Calculated properties

Within PBEsol on HSE06 geometries, C(Si)-C(i) in 4H-silicon carbide (polytype: 4H, site: Si (k), charge: -1, electron spin: 1/2, symmetry: ~Cs) is found to have a total spin population on the C atoms of 0.74 electrons and a total spin population on the Si atoms of 0.26 electrons.
Within PBEsol on HSE06 geometries, N(C)-S(C) in carbon (Fd-3m) (+2 charge state, S = 1/2, near-C3v symmetry) is found to have a total spin population on the C atoms of 0.26 electrons, a total spin population on the N atoms of 0.41 electrons and a total spin population on the S atoms of 0.34 electrons.